According to HSE06+D3, Zn4GaSbTe4 (R3m) has a V/N of 27.6 A^3/atom. At the r2SCAN+U level, the lanthanum tantalum vanadium oxide La₃TaV₂O₉ (P2₁/c, monoclinic) shows a V/N of 12.9 A^3/atom.